At the harmonic transition-state theory on optB88-vdW//rev-vdW-DF2 level, the reaction Rh(acac)3* → Rh(CH3C(O)CHC(CH2)O)(acac)2* + H* on Rh(111) precovered with 3.2 C2H5 per nm² (1.57 nm² cell, acac: acetylacetonate) (remark: the same calculation in rev-vdW-DF2 missed its lab check on clean surfaces' barriers; may be too fast, as any rise to the separated fragments isn't counted) shows a log10 of the forward rate constant in s⁻¹ at 200 °C of 7.8, a log10 of the forward rate constant in s⁻¹ at 300 °C of 8.8 and a log10 of the forward rate constant in s⁻¹ at 400 °C of 9.5.

According to harmonic transition-state theory on optB88-vdW//rev-vdW-DF2, the reaction RuF5* + Al* → RuF4* + AlF* on Ru(0001) precovered with 13.8 Al per nm² (1.02 nm² surface supercell) (remark: the same calculation in rev-vdW-DF2 missed its lab check on clean surfaces' barriers; an adsorbed state may be short-lived; it may split as it lands; the surface itself rearranges; the barrier may be too high, as the path starts above the reactants' lowest state; may be too fast, as any rise to the separated fragments isn't counted; further bonds break past the saddle) has a log10 of the site-normalized forward rate constant in s⁻¹ at unit coverages, 200 °C of 1.6, a log10 of the site-normalized forward rate constant in s⁻¹ at unit coverages, 300 °C of 3.7 and a log10 of the site-normalized forward rate constant in s⁻¹ at unit coverages, 400 °C of 5.1.

At the harmonic transition-state theory on optB88-vdW//rev-vdW-DF2 level, the reaction CH3OH* → CH3O* + H* on Ir(111) precovered with 7.8 CO per nm² (1.03 nm² cell) (remark: the same calculation in rev-vdW-DF2 missed its lab check on clean surfaces' barriers; the layer rearranges into a higher form than its reference, and a lower one may exist) shows a log10 of the forward rate constant in s⁻¹ at 200 °C of 6.0, a log10 of the forward rate constant in s⁻¹ at 300 °C of 7.1, a log10 of the forward rate constant in s⁻¹ at 400 °C of 8.0, a log10 of the reverse rate coefficient in s⁻¹ per surface site at 300 °C, for unit coverages of the reacting species of 8.3 and a common logarithm of the reaction probability per surface collision from the gas phase at 300 °C, layer blocking not included of -6.2.

According to harmonic transition-state theory on r2SCAN+rVV10//rev-vdW-DF2, the reaction MoCp(CO)2(NO)* → MoCp(CO)2* + NO* on Mo(110) precovered with 9.1 CO per nm² (1.75 nm² surface supercell) (remark: the same calculation in rev-vdW-DF2 missed its lab check on clean surfaces' barriers; an adsorbed state may be short-lived; the barrier may be too high, as the path starts above the reactants' lowest state; the saddle has no imaginary mode on a rigid slab; a lower path, on which other bonds change too, may exist; may be too fast, as any rise to the separated fragments isn't counted) has a log10 of the forward rate constant in s⁻¹ at 200 °C of -5.0, a log10 of the forward rate constant in s⁻¹ at 300 °C of -1.7 and a log10 of the forward rate constant in s⁻¹ at 400 °C of 0.6.